Computed values

r2SCAN+rVV10 predicts that a Mo atom (bonded to 5 Cl, and to N and 2 Ta of the surface) of intact adsorbed MoCl5 on bare cubic TaN(100), distorted (coverage 0.65 per nm²) (remark: the thin slab distorts; the surface is metastable, as it has a lower form; may be in another magnetic state) has a smallest bonded Mo–Cl distance of 2.39 Å, a distance from Mo to its farthest bonded Cl neighbor of 2.52 Å, a r(Mo_ads–N_surf) of 2.23 Å, a r(Mo_ads–Ta_surf) of 2.76 Å and a perpendicular height above the outermost heavy atom of the adsorbate-free substrate of 1.6 Å.

harmonic transition-state theory on RPBE//rev-vdW-DF2 gives the reaction Rh(EtCp)(cod)* → Rh(cod)* + (EtCp)* on Rh(100) (cod: 1,5-cyclooctadiene) (remark: an adsorbed state has a lower form, perhaps behind a barrier; only an estimate, as no saddle converged; the reactant is unbound in this method, so this means little) a log10 kf(200 °C) in s⁻¹ of 5.5, a log10 kf(300 °C) in s⁻¹ of 6.7 and a log10 kf(400 °C) in s⁻¹ of 7.5.